First-principles data

[GGA-PBEsol] α-cristobalite SiO2(101) with 4.9 single silanols per nm², band of the O-H stretch of OH bonded to Si (2 modes per cell) at the reacting site before the step O-SiMe3* + AlCl3 → O-AlCl2* + SiMe3Cl (earlier: SiMe3(NMe2) binds at O-H and loses NMe2 as HNMe2), 1.6 nm² cell (remark: not checked against measurements): infrared intensity (per cell, field normal to the surface) = 32 km/mol
[GGA-PBEsol] amorphous InGaZnO4 with 6.9 OH per nm², band of the bend of OH bonded to Ga and In (the highest in wavenumber of 3 such; one mode per cell) at the reacting site before the step O-H* + O-AlMe2* → (O)2AlMe* + CH4 (earlier: AlMe3 monomer binds at O-H and loses Me as CH4), 1.2 nm² cell (remark: not checked against measurements; one small patch, and a learned potential made the glass): infrared intensity (per cell, field normal to the surface) = 3.2 km/mol
[r²SCAN+rVV10] adsorbate-free Mo(110), band of the symmetric Mo-N stretch of NH2 bonded to two Mo (one mode per cell) at the reacting site after the step NH3 → NH2* + H* (NH3 dissociates at a bond to H), cell area 1.1 nm² (remark: not checked against measurements; the product may have lower forms): infrared intensity (per cell, field normal to the surface) = 1.0 km/mol
[r²SCAN+rVV10] adsorbate-free Ru(0001), band of the antisymmetric N-H stretch of NH2 bonded to two Ru (one mode per cell) at the reacting site before the step NH2* → NH* + H* (earlier: NH2 is adsorbed alone), cell area 1.0 nm² (remark: not checked against measurements): infrared intensity (per cell, field normal to the surface) = 0.1 km/mol